Computed values

Crystal; Symmetry; Functional; Theoretical electronic band gap [eV]
Sn₂Ni₅Li₅O₁₂; C2, monoclinic; DFT-HSE06; 2.34
Y5SbTe4; I4/m; DFT-PBEsol; 0.00